| crystal | symmetry | method | result |
|---|---|---|---|
| MgZr2Pt | P4mm | r2SCAN+SOC | DOS near EF (about ±0.2 eV) 0.477 states/eV per atom; avg. Fermi velocity vF 4.987 10⁵ m/s |
| Mg4IrCu | P4/mmm | vdW-DF | DOS near EF (about ±0.2 eV) 0.302 states/eV per atom |